Simulation summary

r2SCAN predicts that the (111) surface of Sr3Sn2O7 (Cmcm) (outermost layer O, subsurface 2 Sr and, on the other side, outermost layer O, subsurface Sr) has a mean surface energy γ of 1.19 J/m², an occupied surface-state level above the bulk VBM of 0.35 eV, an onset of empty surface states below the bulk CB edge of 0.64 eV and an average isotropic surface stress (positive = tensile) of 0.5 N/m. r2SCAN predicts that the (02-21) surface of α-Cr5Al8 (outermost layer 2 Cr, subsurface 2 Al and, on the other side, outermost layer Cr, subsurface Al) has a mean surface energy γ of 1.65 J/m² and an average isotropic surface stress (positive = tensile) of 0.6 N/m. r2SCAN predicts that the (110) surface of Ca5InAl2 (I4/mcm) (outermost layer 2 Ca, subsurface Ca2In2 and, on the other side, outermost layer Al, subsurface Ca4Al2) has a mean surface energy γ of 0.76 J/m² and an average isotropic surface stress (positive = tensile) of 0.1 N/m. r2SCAN+rVV10 predicts that the (30-1) surface of MgCdTe2 (Cm) (outermost layer MgCdTe2, subsurface MgCdTe2) has a mean surface energy γ of 0.42 J/m² and an average isotropic surface stress (positive = tensile) of 0.3 N/m. r2SCAN predicts that the (021) surface of W5Mo (Cmmm) (outermost layer Mo, subsurface W and, on the other side, outermost layer W, subsurface W, W, W and W) has a mean surface energy γ of 4.06 J/m² and an average isotropic surface stress (positive = tensile) of 3.0 N/m. r2SCAN+rVV10 predicts that the (001) surface of Ga2AlAsSe3 (Cm) (outermost layer half a layer of Ga, subsurface Se) has a mean surface energy γ of 0.63 J/m² and an average isotropic surface stress (positive = tensile) of -0.2 N/m. r2SCAN gives the (011) surface of YCr6Ge6 (Amm2) (outermost layer 2 Ge, subsurface Y and, on the other side, outermost layer 2 Ge, subsurface 2 Cr) a mean surface energy γ of 1.26 J/m² and an average isotropic surface stress (positive = tensile) of 0.2 N/m. r2SCAN gives the (11-22) surface of ScPtSn (P-62c) (outermost layer half a layer of Pt, subsurface Pt and Sn and, on the other side, outermost layer half a layer of Pt, subsurface ScPt) a mean surface energy γ of 1.22 J/m² and an average isotropic surface stress (positive = tensile) of 1.8 N/m. r2SCAN predicts that the (0001) surface of HfMoP (P-62m) (outermost layer Hf3P, subsurface Mo3P2 and, on the other side, outermost layer Mo3P2, subsurface Hf3P) has a mean surface energy γ of 2.81 J/m² and an average isotropic surface stress (positive = tensile) of 3.0 N/m. r2SCAN predicts that the (100) surface of Ca7CuPt2O12 (C2) (outermost layer half a layer of O, subsurface half a layer of O and Ca3Cu and, on the other side, outermost layer half a layer of O, subsurface half a layer of O and 2 Ca) has a mean surface energy γ of 1.41 J/m², an occupied surface-state level above the bulk VBM of 0.20 eV, an onset of empty surface states below the bulk CB edge of 0.74 eV and an average isotropic surface stress (positive = tensile) of 0.9 N/m. r2SCAN gives the (001) surface of Ti3Ni4Sb4 (I-42m) (outermost layer half a layer of Ni, subsurface Sb and, on the other side, outermost layer half a layer of Ni, subsurface TiSb2) a mean surface energy γ of 1.74 J/m² and an average isotropic surface stress (positive = tensile) of 0.9 N/m. r2SCAN gives the (211) surface of Sr3Ru4Ga4 (I-43m) (ending in Ga over 2 Ga and, on the other side, ending in SrRuGa over 2 Ru) a mean surface energy γ of 1.34 J/m² and an average isotropic surface stress (positive = tensile) of 1.3 N/m.